Computed values

Crystal & Symmetry & System & Functional & Remark & Result \\
\hline
6H-zinc sulfide & - & S-site P, 2b site (1/3, 2/3, 0.29), under the growth conditions most favorable for the defect & r²SCAN with HSE06 band edges & - & defect formation energy E^f for a mid-gap Fermi level 0.60 eV \\
BaSrAg2Te2F2 & P4mm & antisite Ba on the Sr sublattice, in the growth limit that most favours this defect & r²SCAN with HSE06 band edges & - & defect formation energy E^f for a mid-gap Fermi level 0.07 eV \\
V7S12(001) surface & C2/m & 3 S termination above 3 V, 3 S and V & r²SCAN+rVV10 & - & work function φ 6.15 eV \\
columbite-type zinc metavanadate & - & antisite vanadium on the Zn sublattice & r²SCAN with HSE06 band edges & further charges may be stable & (-/0) level relative to the valence band maximum 2.95 eV; (-/0) level's depth below the conduction band minimum 0.55 eV \\
anosovite-type tantalum(V) nitride & - & Ta-site Hf, Wyckoff 4c, x = 0, y = 0.2, z = 0.25 & r²SCAN with HSE06 band edges & - & (-/3+) level relative to the valence band maximum 0.65 eV; (-/3+) level's depth below the conduction band minimum 1.58 eV \\
monoclinic gallium oxide & - & defect pair of Ga-site Ge and Ga-site Ge & r2SCAN & - & lowest energy found relative to the nearest-neighbour configuration for defects 4.34 Å apart in charge state +2 -0.09 eV \\
Rb2YScTe4 & P2/m & missing Y atom & r²SCAN+rVV10 with HSE06 band edges & further charges may be stable & emission FWHM at 300 K for electron capture in charge state -2 0.31 eV \\
K(NH3)2NH2(100) surface & C2221 & 2 H termination above 2 H, N, 2 H, 2 N, 2 H and 2 K & r²SCAN+rVV10 & - & occupied surface-state level above the bulk VBM 0.46 eV; direction-averaged surface stress (tensile positive) 0.3 N/m \\
Sr2ZnPdO5 & Cmc21 & missing Zn atom & r²SCAN with HSE06 band edges & - & (+/2+) level relative to the valence band maximum 0.32 eV; (+/2+) level's depth below the conduction band minimum 1.60 eV; (0/+) level relative to the valence band maximum 0.82 eV; (0/+) level's depth below the conduction band minimum 1.10 eV; (-/0) level relative to the valence band maximum 0.91 eV; (-/0) level's depth below the conduction band minimum 1.01 eV \\
Ca3Ga5(010) surface & Cmcm & 2 Ca termination above 2 Ga & r2SCAN & - & surface energy per unit area 0.70 J m⁻² \\
Ag4CdSi2S7 & Cc & P on Si's site, site 4a at 0.14 0.19 0.72 & r²SCAN with HSE06 band edges & - & zero-phonon line for hole capture in charge state 0 1.41 eV; reorganization energy for hole capture by the q = 0 defect 0.74 eV; avg. phonon energy (h⁺ capture at q = 0) 19 meV; lower bound on the electron–phonon coupling strength (Huang–Rhys S) for hole capture at defect charge 0 39.4; classical barrier ΔE_b for non-radiative hole capture in the 0 charge state 0.15 eV; emission peak energy for radiative hole capture in charge state 0 0.66 eV \\
low quartz (silica) & - & defect pair of Si-site Mg and Si-site Zr & HSE06 & Mg_Si–Zr_Si(0) has rearranged away from the named sites; the host may rearrange around Mg_Si–Zr_Si(0); the host may rearrange around Mg_Si(0) & binding energy (energy cost of separating the pair) for Mg_Si⁰ + Zr_Si⁰ -> (Mg_Si–Zr_Si)⁰ 2.06 eV \\